DFT results

With r2SCAN+rVV10, we obtain for tetragonal (P4mm) BaTiO₃(001) sandwiched between short-circuited Pt(001) electrodes (17 cation planes thick, ending in BaO, fcc Pt strained to fit the film, abrupt single-domain model, with Pb in place of all the outermost cations at its top interface, polarized away from the top interface, planes counted from the interface that the polarization points away from) (remark: not checked against measurements) a N(EF) in cation plane 13 of 1.2e-06 per eV per cation, a N(EF) in cation plane 14 of 0.00044 per eV per cation, a N(EF) in cation plane 15 of 0.00010 per eV per cation, a N(EF) in cation plane 16 of 0.0074 per eV per cation and a N(EF) in cation plane 17 of 0.014 per eV per cation.